[DD-PBE0 on HSE06 geometries] wurtzite aluminum nitride, Pt replacing Al, charge -1, spin 1, about Cs symmetry, nucleus: Al with 4 N at 1.85 to 1.90 Å, 3.1 Å from the atom with the most spin, mean of 2 alike (remark: the isotropic part lacks core polarization): a_iso(²⁷Al) = -4.50 MHz, b(²⁷Al) = (A∥ − A_iso)/2 = -0.35 MHz
[DD-PBE0 on HSE06 geometries] rutile stannic oxide (P42/mnm, no. 136), N replacing O neighboring Al replacing Sn, charge -1, spin 1/2, about C2v symmetry, nucleus: Al with 5 O at 1.92 to 1.97 Å and 1 N at 2.03 Å, part of the defect, 2.03 Å from the atom with the most spin (remark: the isotropic part lacks core polarization): a_iso(²⁷Al) = -24.2 MHz, b(²⁷Al) = (A∥ − A_iso)/2 = 0.59 MHz
[HSE06 hybrid DFT] corundum (aluminium oxide), Hf replacing Al neighboring Ca replacing Al, charge -1, spin 1/2, about C3 symmetry, nucleus: Al with 6 O at 1.84 to 2.01 Å, 3.52 Å from the atom with the most spin, mean of 3 alike (remark: the isotropic part lacks core polarization): a_iso(²⁷Al) = 2.63 MHz, b(²⁷Al) = (A∥ − A_iso)/2 = 0.58 MHz